Compound  Case  Functional  Remark  Work of separation (at the weakest cut) [J/m²]
Ti-terminated C49 TiSi2(010) / 8 Cl atoms per nm² / Si2-terminated C49 TiSi2(010) junction  from bottom to top, no twist between close-packed directions  DFT (PBEsol)  the same calculation in r2SCAN missed its lab check; an idealized interface  0.23